1. bare Cu(100), Cl atom (in ClH2Si; bonded to Si) of the adsorbed product of the step SiH2Cl2 → SiH2Cl* + Cl*, coverage 0.99 per nm²: r2SCAN on r2SCAN+rVV10 geometries (remark: the product may have lower forms) Bader atomic charge q(Cl) in the electronic ground state -0.74 e, net Bader charge of the core-ionized chlorine atom, core-hole charge included -0.07 e, Bader electrons gained by the adsorbate upon core-hole creation (overestimates the charge transfer) 0.70
2. a shorted capacitor of polar (Pca21) ZrO2 (001) between Ti-ended TiN(111) electrodes, 8 cation planes thick, rock-salt TiN strained to fit the film, abrupt single-domain model, polarization counted from cubic fluorite, with 1/2 H added for each outermost cation at its top interface, polarized toward the top interface: spin-polarized r2SCAN+rVV10 on geometries relaxed without spin (remark: the same calculation in HSE06 missed its lab check) Φ_n (P pointing away from the interface) 0.87 eV, electron SBH at the interface on the head side of the polarization vector 0.66 eV, hole Schottky barrier height with polarization pointing away from the interface 3.54 eV, hole Schottky barrier height with polarization pointing toward the interface 3.76 eV
3. tungsten in place of an titanium atom in amorphous TiB2, mean value over the sites sampled: r²SCAN (remark: a learned potential made the glass) net Bader charge of W 0.73 e, atoms-in-molecules (AIM) volume of W 14.7 Å³, magnetic moment of W 0 μ_B, shortest interatomic distance from W 2.25 Å
4. aqueous H2PO4⁻ cleavage of the Si-O bond of Si(OH)2-O in a Si(OH)2O(SiH2O)4 ring cluster for SiO2, plus 3 explicit H2O, etchant conc. 1 M, proceeding associatively: PBE0-D3(BJ)/SMD//B3LYP-D4 (remark: this method missed its lab check) G(reactant complex) − G(separated reactants) at 25 °C 0.5 kJ/mol, Gibbs free energy of the first transition state (Si-O bond formation) relative to the separated reactants at 25 °C 34.2 kJ/mol, G_rel of the intermediate (adduct, 25 °C, separated reactants as reference) 28.3 kJ/mol, Gibbs free energy of TS2 (Si–O bond cleavage with H transfer) relative to the separated reactants at 25 °C 49.8 kJ/mol, Gibbs energy ΔG of the post-reactive complex relative to the reactants at infinite separation (25 °C) -3.4 kJ/mol